Calculated properties

crystal & symmetry & system & functional & result & lab value \\
\hline
tin diselenide (SnSe$_{2}$) & - & free-standing 2D crystal & DFT-LDA & electron affinity (EA) 5.4 eV & - \\
α-ytterbium dihydride & - & ε = +2% along [100], all other strain components zero & GGA-PBE & theoretical E$_{gap}$ 0.3 eV & - \\
MoSi$_{4}$C$_{5}$ & P3m1 & +1.5% strain applied along the [0001] axis & MACE-MPA-0 (machine-learned potential) & V/N 11 Å³/atom & - \\
CuAu-ordered InGaSb$_{2}$ & P$\bar{4}$m2 & - & MACE-MPA-0 (machine-learned potential) & G$_{H}$ 21.03 GPa; E$_{Hill}$ 54.60 GPa; elastic stiffness c11 78.92 GPa; elastic stiffness c12 18.05 GPa; elastic stiffness c13 37.15 GPa; elastic stiffness c33 63.52 GPa & - \\
Sn$_{3}$PbSeS$_{3}$ & Immm & - & rVV10 & theoretical E$_{gap}$ 0.0 eV & - \\
KNiFeAs$_{2}$ & I$\bar{4}$m2 & - & GGA-PBE & density of states within about 0.2 eV of the Fermi energy 0.510 states/eV per atom & - \\
CoMn2ReO6 & P-1 & - & PBE+U & V/N 11 Å³/atom & - \\
Ni$_{2}$GeSi & Pmm2 & +0.8% strain applied along the [001] axis & GGA-PBEsol & first-shell Ni bond distance (max.) 2.701 Å; avg. transverse strain ε$_{T}$ -0.241 % & - \\
ZrWSn2S4 & P-6m2 & - & rev-vdW-DF2 & density of states within about 0.2 eV of the Fermi energy 0.307 states/eV per atom & - \\
Pb3Zr2O7 & I4/mmm & - & GGA-PBEsol & hole effective mass (harmonic mean over directions) 0.551 m_0 & - \\
RbC8 & P6/mmm & +1.5% biaxial strain in the (0001) plane & GGA-PBE & theoretical E$_{gap}$ 0.0 eV & unstrained RbC8 (Fddd): band gap 0 eV (a metal, no gap) \\
MnAgAl$_{2}$ & P4/mmm & - & MACE-MPA-0 (machine-learned potential) & wavenumber of the lowest-lying optical phonon at the Brillouin zone centre (negative if imaginary) 73.69 cm^-1 & - \\